Within r²SCAN, a Zn atom (bonded to 4 O; 2.98 Å from the defect) at an O vacancy (charge 0; the missing O was bonded to 1 In, 1 Ga and 1 Zn; nearest metals In at 1.6 Å, Ga at 1.7 Å, Zn at 2.2 Å, Zn at 3.0 Å and Ga at 3.6 Å) in amorphous-phase InGaZnO$_{4}$ (remark: such values missed their lab check; a learned potential made the glass) is found to have a zinc-67 quadrupolar coupling C_Q of 16.8 MHz and a η (EFG) of 0.42.